DFT results

crystal	symmetry	theory	calculated least direct gap [eV]	calculated band gap with spin-orbit coupling [eV]	calculated least direct gap with spin-orbit coupling [eV]
TlAl(BO3)2	R-3	DFT-HSE06	4.29	4.02	4.30